First-principles data

r2SCAN+rVV10 predicts that MeSH adsorbed on Si(100)-(2×1), with one Cl on each dimer atom (coverage 0.85 per nm², intact) has a smallest interatomic distance between non-bonded adsorbate H and surface Cl atoms of 2.90 angstrom, a largest change in S–C bond distance upon adsorption of 0.001 angstrom, a largest change in C–H bond distance upon adsorption of 0.001 angstrom and a largest change in S–H bond distance upon adsorption of 0.000 angstrom.